Simulation summary

At the scalar-relativistic Hartree-Fock level, a two-atom system of uncharged Ge and Pd in free space (lowest electronic state found, spin-unrestricted) (remark: unlike r2SCAN's) shows a net number of unpaired electrons at 1 Å of 4, a net number of unpaired electrons at 1.4 Å of 2, a net number of unpaired electrons at 1.5 Å of 2, a net number of unpaired electrons at 1.6 Å of 2, a net number of unpaired electrons at 1.8 Å of 2 and a net number of unpaired electrons at 2 Å of 2.
At the B2GP-PLYP-D3(BJ)//ωB97X-D3(BJ) level, the gas-phase ion-pair formation e⁻ + BBr3(py) → BBr3⁻ + pyridine⁺ + e⁻ (py: pyridine) (remark: not checked against measurements) shows a thermochemical threshold at 0 K of 9.55 eV.